## CrCu48Sn15 in Fmm2, #42
r2SCAN results
modulus of elasticity in shear: 44 GPa
E: 119 GPa

## CaYPd6 in P4/mmm
r2SCAN results
volume: 17 Å3/atom

## BaCu3S3 in Pm-3n, #223
HSE06 results
formation energy from the elements: -0.9 eV per atom

## AgZnGaS3 in I-42d
DD-RSH-CAM with spin-orbit coupling results
calculated E_g: 3.0 eV

## ZnH2C4O4 in C2/c, #15, vanadium substitutional on C
the study of a defect (r2SCAN, against HSE06's band edges) results
defect formation energy E_f (E_F at midgap, most favorable chemical potentials): 2.40 eV

## CaLa4N4 in I4/m, #87
r2SCAN+rVV10 results
calculated E_g: 0.0 eV

## weberite-type La3TaO7 in Cmcm, #63
r2SCAN results
r2SCAN electronic dielectric constant: 4.48

## Tb2SeS in R3m
r2SCAN results
modulus of elasticity in shear: 54 GPa
E: 136 GPa

## Hf3GeN in Cmcm
HSE06 results
calculated E_g: 0.0 eV

## CaCd3S4 in P-43m, #215, (3 3 1) facet
r2SCAN+rVV10 results
remark: may be polar
surface energy σ: 0.7 J/m²

## Ti5AgSn3 in P63/mcm, #193
r2SCAN+rVV10 results
formation energy from the elements: -0.4 eV per atom

## InGaO3 II
r2SCAN results
elongation of the Wulff polyhedron: 1.32
ECS flatness: 1
surface area fraction of the dominant form on the equilibrium crystal shape: 51 %
surface energy weighted by Wulff facet area fractions: 1.318 J/m²
formation energy of a 5 nm nanoparticle: -1.848 eV per atom
equilibrium morphology sphericity: 0.93

## Fe3NiAs4 in Pm, #6, (1 0 -1) facet
r2SCAN results
adsorption energy of intact CO2 (r²SCAN): -0.18 eV

## Ba3Sr2Ca4Mg3Si6O24 in P3, #143
r2SCAN results
calculated E_g: 5.9 eV

## TaNb2O6 in P21/c, #14
r2SCAN results
bulk elastic modulus: 237 GPa

## Ba2PbGeO5 in P21, neutral O vacancy, O-rich
r2SCAN results
ΔE_f: 3.8 eV